Simulation summary

r2SCAN+rVV10 run on α-cristobalite SiO2(101) with 4.9 single silanols per nm², loss peak (mostly the antisymmetric N-C stretch of CH3 bonded to N) in the infrared difference spectrum (after less before, reacting groups only, field normal to the surface, 20 cm-1 line width) of the step O-Mo(NMe2)3* → O-MoH(NMe2)2* + MeN=CH2 (earlier: Mo(NMe2)4 binds at O-H and loses NMe2 as HNMe2), 1.6 nm² cell (remark: such values missed their lab check in r2SCAN+rVV10; the product may have lower forms) finished: band position (harmonic approximation) = 1163 cm-1